DFT results

With r2SCAN, we obtain for a defect pair of interstitial O and interstitial O in ordered Hf0.5Zr0.5O2 (Pc) (polar orthorhombic phase, Hf and Zr in alternate (001) planes, charge 0, on the O site with 2 Zr at 2.04 to 2.16 Å and 1 Hf at 2.13 Å) a Bader charge of Hf (one atom 2.9 Å from the defect's centre) of 2.66 e, a Bader charge of O (one atom 3.0 Å from the defect's centre) of -1.35 e, a Bader charge of O (one atom 3.1 Å from the defect's centre) of -1.34 e, a Bader charge of O (mean over 2 atoms 3.3 Å from the defect's centre) of -1.31 e, a Bader charge of Hf (one atom 3.4 Å from the defect's centre) of 2.66 e and a Bader charge of O (one atom 3.4 Å from the defect's centre) of -1.31 e.
Calculations on a surface Hf atom (bonded to 6 O, and to N of the adsorbate; 3.8 Å below the adsorbate-free surface's top heavy atom) beside intact adsorbed benzotriazole on amorphous HfO2 with 6.7 OH per nm² (coverage 0.84 per nm²) with r2SCAN on r2SCAN+rVV10 geometries (remark: one small patch, and a learned potential made the glass) yield a Bader charge of Hf (ground state) of 2.60 e and a Bader charge of Hf (with the core hole, counting its charge) of 2.76 e.
With r2SCAN, we obtain for a Hf atom (bonded to 8 O at 2.14 to 2.28 Å; 3.1 Å into the monoclinic HfO2(010) from the electrode's outer plane) in a stack of monoclinic HfO2(010) between TiN(001) electrodes with 3.7 more O per nm² (remark: one small model of the interface) a Bader charge of Hf (ground state) of 2.75 e and a gain of electrons on the atom with a core hole (in the bands within about 1 eV of the Fermi level) of 0.40.
With r2SCAN, we obtain for a Hf atom (bonded to 6 O at 2.01 to 2.36 Å and 1 Ru at 2.86 Å; 2.7 Å into the amorphous HfO2 from the electrode's outer plane) in a stack of metal-insulator-metal structure with Ru(0001) electrodes and an amorphous HfO2 dielectric (remark: one small model of the interface; the stack has a lower, rebuilt form) a Bader charge of Hf (ground state) of 2.59 e and a gain of electrons on the atom with a core hole (in the bands within about 1 eV of the Fermi level) of 0.28.